First-principles data

Within DFT (r2SCAN), a neutral vacancy on the Pd sublattice in ZnPd₄Ti₄ (I4/mmm, No. 139) (simulation box of 27 atoms) is found to have an average nearest-neighbor outward relaxation at the defect site of -0.041 Å and a maximum change in position of a host atom of 0.325 Å. NpO2F2 (R-3m) was studied in rVV10, where its max. atomic spin moment m_s equals 0.785 Bohr magnetons. Hg₃CdSe₄ (I4̄2m, No. 121) was studied in hybrid DFT (HSE06), where its ΔH_f equals -0.42 eV atom⁻¹. Within DFT (PBEsol), a (112̄0) slab of SnTaSe₂ (P6̄m2, No. 187) (8.5 Å thick) is found to have a work function of 4.22 eV. AuNiTi₂ (P4mm, No. 99) was studied in SevenNet-0 (machine-learned potential) (remark: without LO-TO splitting), where its maximum zone-center phonon frequency (no LO-TO splitting) equals 259 cm-1. Within DFT (r2SCAN), Zn₄Cu₄Hf (I4/mmm, No. 139) is found to have an atomic volume of 13.7 Å³/atom. A (110) slab of CuCo₄Ti₅ (P4/mmm, No. 123) (6.2 Å thick) was studied in DFT (PBEsol), where its surface energy γ equals 1.98 J/m^2. Within HSE12+SOC, Hg₉BeMg₂S₆Te₆ (Cm, No. 8) is found to have an atomic volume of 28.6 Å³/atom. Mn incorporated on the Al sublattice in 2H-copper aluminum dioxide (P6₃/mmc, No. 194) (1 out of 8) was studied in DFT (PBEsol) (remark: doubtful), where its calculated maximum gap around the Fermi energy equals 0.635 eV. Within DFT-LDA, a neutral vacancy on the Ga sublattice (12-fold site) in Ga₂Ir (P6̄2m, No. 189) (27-site supercell, μ_Ga at the Ga-rich limit) (remark: doubtful: it includes the strain energy of another functional's geometry) is found to have an E_form of 1.64 eV. Within DFT (r2SCAN), Ni incorporated on the Ti sublattice in antiferrodistortive strontium titanium trioxide (1 out of 8) is found to have a substitution energy of 8.35 eV. Ge incorporated on the Si sublattice (5-fold site) in NiSrSi₃ (I4mm, No. 107) (1 out of 27) was studied in DFT (r2SCAN), where its electronic density of states near the Fermi level (within about 0.4 eV) equals 0.309 states/eV per atom.